| crystal | functional | z(Pd) − z(top atoms of clean surface) [Å] | displacement Δr of Pd from its nominal lattice site [Å] | Pd–Rh nearest-neighbour distance [Å] | AIM atomic charge q_Pd [e] | maximum atomic displacement d_max in the host [Å] |
|---|---|---|---|---|---|---|
| substitutional Pd at a lattice site 4.5 Å below the stepped Rh(211) surface | rev-vdW-DF2 | -4.54 | 0.01 | 2.69 | -0.09 | 0.03 |